orthorhombic Ag<sub>3</sub>Al<sub>2</sub>Au<sub>8</sub> [Cmmm, No. 65], Si<sub>Al</sub> defect, 1 in every 4 substituted by DFT (PBEsol) → density of states within about 0.4 eV of the Fermi energy 0.312 states/eV per atom
WSi4C5 [R3m], P substituting for Si (site 4 of 4), 1 in 16 by hybrid DFT (HSE06) (remark: doubtful: the cells may differ in a second way, such as a distortion that only some of them made, so their differences needn't come from the stated change) → density of states within about 0.4 eV of the Fermi energy 0.162 states/eV per atom
trigonal C<sub>7</sub>Mo<sub>3</sub>Nb<sub>2</sub>W<sub>2</sub> [P3m1, No. 156] by DFT (PBEsol) → density of states within about 0.4 eV of the Fermi energy 0.363 states/eV per atom
tetragonal MnMoTa<sub>2</sub> [P4/mmm, No. 123], Nb<sub>Ta</sub> defect, 1 in every 16 substituted by DFT (r2SCAN) → density of states within about 0.4 eV of the Fermi energy 0.598 states/eV per atom
MoSi5C6 [P3m1], Sb substituting for Si (site 4 of 5), 1 in 20 by GFN1-xTB (tight binding) → density of states within about 0.4 eV of the Fermi energy 0.197 states/eV per atom
BaCaIr2N2 [P-4m2], Na substituting for Ca, 1 in 4 by DFT (r2SCAN) (remark: doubtful) → density of states within about 0.4 eV of the Fermi energy 0.348 states/eV per atom
monoclinic InLa<sub>3</sub>O<sub>3</sub> [C2/m, No. 12], neutral O<sub>i</sub> defect, simulation box of 28 atoms by optPBE-vdW (remark: doubtful: the cell may not be fully relaxed) → density of states within about 0.4 eV of the Fermi energy 0.381 states/eV per atom
monoclinic La<sub>5</sub>NS<sub>4</sub> [C2/m, No. 12], Gd<sub>La</sub> defect (site 2 of 3), 1 in every 15 substituted by DFT (r2SCAN) → density of states within about 0.4 eV of the Fermi energy 0.446 states/eV per atom, spin polarisation in the vicinity of the Fermi level -0.32 %, total spin moment per cell 7.047 Bohr magnetons, maximum site-projected spin moment 6.999 Bohr magnetons
Cs2NbBr2I4 [I4/mmm], neutral Br interstitial, 36-atom cell by hybrid DFT (HSE06) → density of states within about 0.4 eV of the Fermi energy 0.332 states/eV per atom
orthorhombic IrNZr<sub>3</sub> [Cmcm, No. 63], Sn<sub>Zr</sub> defect (15-fold site), 1 in every 18 substituted by r2SCAN+SOC → density of states within about 0.4 eV of the Fermi energy 0.547 states/eV per atom
rhombohedral ordered Ge<sub>0.75</sub>Si<sub>0.25</sub> [R-3, No. 148], Mn<sub>Si</sub> defect, 1 in every 16 substituted by DFT (LDA) → density of states within about 0.4 eV of the Fermi energy 0.180 states/eV per atom, spin polarisation in the vicinity of the Fermi level -0.65 %, total spin moment per cell 3.701 Bohr magnetons, maximum site-projected spin moment 3.755 Bohr magnetons
LaMn2BSi2 [P4/mmm], N substituting for B, 1 in 4 by DFT (LDA) → density of states within about 0.4 eV of the Fermi energy 0.676 states/eV per atom, spin polarisation in the vicinity of the Fermi level -6.28 %
orthorhombic Au<sub>4</sub>Li<sub>3</sub> [Immm, No. 71] by DFT (LDA) → density of states within about 0.4 eV of the Fermi energy 0.250 states/eV per atom
CaMgGa2 [P4/mmm], Sn substituting for Ga, 1 in 16 by DFT (PBEsol) → density of states within about 0.4 eV of the Fermi energy 0.352 states/eV per atom
tetragonal Ca<sub>2</sub>Cu<sub>3</sub>Ge<sub>4</sub>Zn [P-4m2, No. 115] by DFT (LDA) → density of states within about 0.4 eV of the Fermi energy 0.326 states/eV per atom
monoclinic B<sub>2</sub>Ni<sub>7</sub>Sc<sub>3</sub> [C2/m, No. 12] by OFR2 → density of states within about 0.4 eV of the Fermi energy 0.574 states/eV per atom
rhombohedral Cu<sub>2</sub>InIrSc<sub>4</sub> [R-3m, No. 166], neutral V<sub>Ir</sub> defect, simulation box of 32 atoms by HISS → density of states within about 0.4 eV of the Fermi energy 0.512 states/eV per atom
rhombohedral Hf<sub>2</sub>LaZn<sub>9</sub> [R-3m, No. 166], neutral V<sub>Hf</sub> defect, simulation box of 36 atoms by DFT (r2SCAN) → density of states within about 0.4 eV of the Fermi energy 0.527 states/eV per atom
tetragonal Al<sub>4</sub>AuLa<sub>2</sub>Pt<sub>3</sub> [P-4m2, No. 115], neutral V<sub>Au</sub> defect, simulation box of 40 atoms by r2SCAN+SOC → density of states within about 0.4 eV of the Fermi energy 0.619 states/eV per atom
triclinic MgNiZn<sub>11</sub> [P-1, No. 2], Co<sub>Zn</sub> defect (next to 10 Zn), 1 in every 22 substituted by DFT (PBEsol) → density of states within about 0.4 eV of the Fermi energy 0.313 states/eV per atom
monoclinic Ga<sub>4</sub>Y<sub>3</sub>Zn<sub>4</sub> [C2/m, No. 12], neutral O<sub>i</sub> defect, simulation box of 33 atoms by r2SCAN+D3(BJ) → density of states within about 0.4 eV of the Fermi energy 0.227 states/eV per atom
tetragonal Ag<sub>2</sub>FeIr<sub>3</sub>Rh<sub>10</sub> [P4mm, No. 99], middle dopant–dopant configuration by DFT (r2SCAN) → density of states within about 0.4 eV of the Fermi energy 1.176 states/eV per atom, spin polarisation in the vicinity of the Fermi level -5.98 %, maximum site-projected spin moment 3.432 Bohr magnetons, pair interaction energy (negative = attractive) 0.399 eV
tetragonal Bi<sub>2</sub>SbSr<sub>4</sub> [I-42d, No. 122], neutral V<sub>Sb</sub> defect, simulation box of 28 atoms by DFT (PBEsol) → density of states within about 0.4 eV of the Fermi energy 0.422 states/eV per atom
tetragonal BaBi<sub>2</sub>Zn<sub>2</sub> [I4/mmm, No. 139], neutral V<sub>Bi</sub> defect, simulation box of 25 atoms by hybrid DFT (HSE06) → density of states within about 0.4 eV of the Fermi energy 0.234 states/eV per atom